Calculations on ordered Cs0.75Na0.25Te (Immm) (ε_[001] = -0.8%, uniaxial) with PBEsol yield a volume of 46.9 Å³/atom.